First-principles data

pair of neutral Mn and Zr atoms in vacuum, lowest state found, E(AB) − E(A) − E(B) / scalar-relativistic LDA (remark: not checked against measurements) / pair potential V(r) at r = 2 Å -4.231 eV
the reaction N2H4* + Cl* → NH2NH* + HCl* on Mo(110) precovered with 8.9 Cl per nm², 1.12 nm² cell / optB88-vdW//rev-vdW-DF2 (remark: the same calculation in rev-vdW-DF2 missed its lab check on clean surfaces' barriers; the layer rearranges into a higher form than its reference, and a lower one may exist; the barrier may be too high, as the path starts above the reactants' lowest state) / activation barrier with respect to the separately adsorbed reactants 0.81 eV / transition-state energy relative to the separately adsorbed products 0.70 eV
O vacancy in the vicinity of the a-InGa₃Zn₂O₈/a-HfO₂ interface, 0.1 Å into the amorphous HfO2 from interface 2, at a site bonded to 2 Hf + 1 In + 1 Zn, Fermi level at the VBM of amorphous InGa3Zn2O8, against O2 molecules / DFT-HSE06 (remark: one site in one model; not converged with the cell's size; not checked against measurements) / ΔHf (q = +1) 1.23 eV
Al-doped Si (Fd-3m, 2.3×10²⁰ cm⁻³, 0.463 at.% substitutional Al), periodic charge-neutral doping, pristine r2SCAN lattice constants, SOC not included / DFT-r2SCAN (remark: not checked against measurements) / hole Fermi energy (Ev − EF) with the acceptors replaced by host atoms and their holes compensated by jellium 0.118 eV
wurtzite AlN doped with Si (6.25% of cation sites), charge-compensated by cation vacancies (2.08% of cation sites), (0001) film, 0% epitaxial strain, one Al₄₄Si₃N₄₈ SQS supercell / DFT-r2SCAN (remark: the same calculation in r2SCAN+rVV10 missed its lab check) / kt^2 6.5 %
gas-phase reaction ZnHCl → Zn + HCl / transition-state theory on CCSD(T)//PBE0-D3(BJ) (remark: not checked against measurements) / base-10 logarithm of the high-pressure limiting rate constant (in s⁻¹) at 200 °C -16.9 / base-10 logarithm of the high-pressure limiting rate constant (in s⁻¹) at 300 °C -11.5 / base-10 logarithm of the high-pressure limiting rate constant (in s⁻¹) at 400 °C -7.7
pair of neutral La and Bi atoms in vacuum, lowest state found, head-on (180° c.m. scattering), c.m. energies / scalar-relativistic PBE0 (remark: not checked against measurements) / minimum interatomic separation R_min in a collision at 300 eV 1.065 angstrom / minimum interatomic separation R_min in a collision at 1000 eV 0.795 angstrom / minimum interatomic separation R_min in a collision at 3000 eV 0.584 angstrom
amorphous SiBCN with 8% H (modelled as Si28B24N54C8H10), one CO2 molecule / transition-state theory on rev-vdW-DF2 on r2SCAN+rVV10 geometries (remark: not checked against measurements; the glass is a bond-switching model; for the intact gas, which may also react with the glass; may be too low, as a cell with no path isn't counted; uncertain by an order of magnitude or more; a real film may be far more permeable; in some cells the gas reacts beyond the saddle) / log10 of the permeation coefficient in mol/(m·s·Pa) (low-pressure limit, 200 °C, median of 3 cells) -26.3 / log10 of the permeation coefficient in mol/(m·s·Pa) (low-pressure limit, 400 °C, median of 3 cells) -23.1
pair of neutral O and Bi atoms in vacuum, lowest state found, E(AB) − E(A) − E(B) / scalar-relativistic ωB97M-V (remark: not checked against measurements) / pair potential V(r) at r = 0.2 Å 10445.4 eV / pair potential V(r) at r = 0.25 Å 6500.6 eV / pair potential V(r) at r = 0.3 Å 4209.0 eV / pair potential V(r) at r = 0.35 Å 2847.4 eV / pair potential V(r) at r = 0.4 Å 2003.3 eV / pair potential V(r) at r = 0.45 Å 1448.9 eV
the aqueous cleavage of the Si-O bond of Si(OH)3-OAs(OH)2 (a cluster model of arsenic-doped oxide) by water, 3 further explicit waters, in pure water, associative path / ωB97M-V/SMD//B3LYP-D4 (remark: this method missed its lab check) / gas-phase electronic contribution to ΔG‡ at 25 °C 14.4 kJ mol⁻¹ / continuum solvation contribution to the Gibbs energy of activation at 25 °C 13.0 kJ mol⁻¹ / zero-point component ΔE_ZPE of the Gibbs activation energy at 25 °C 4.1 kJ mol⁻¹ / ΔH_therm contribution to ΔG‡(25 °C) -4.4 kJ mol⁻¹ / −TΔ‡S (25 °C) 53.5 kJ mol⁻¹
free-standing (010) slab of antipolar orthorhombic (Pbca) Hf₀.₅Zr₀.₅O₂ with 6 cation layers, uncapped, strained +1.5% along both in-plane axes, Hf and Zr each occupying every other cation plane, face indexed on a 10.0 × 5.2 × 5.1 Å lattice / r2SCAN+rVV10 (remark: not checked against measurements) / E_surf (mean of both faces, relative to the equally strained crystal) 1.94 J/m² / energy with respect to strain-free monoclinic bulk (P21/c) 567.7 meV per cation / energy of the corresponding bulk at the same strain with respect to unstrained monoclinic (P21/c) bulk 41.1 meV per cation / vacuum-level difference ΔE_vac between the two sides (absolute value) 0.04 eV
β-Si₃N₄(0001) slab capped with 6.0 NH₂/nm² and 6.0 NH/nm², etch step (*N)SnF3 + HCl(g) → *NH + SnClF3(g) (HCl breaking the last Sn-N back bond; once the site has reacted with 2 HF; Sn in place of the reacting Si atom; the site also has a dative bond to *NH; the site also has a dative bond to *NH2), simulation box with 1.50 nm² in-plane area / r2SCAN+rVV10 / HOMO level of the slab before the etch step (E_vac = 0) -5.31 eV / slab LUMO energy vs. vacuum before the reaction step -1.22 eV / highest occupied eigenvalue of the reacted slab, referenced to the vacuum level, with no gas-phase products present -4.27 eV / lowest unoccupied energy level of the slab relative to vacuum after the reaction step and removal of any gaseous product -0.55 eV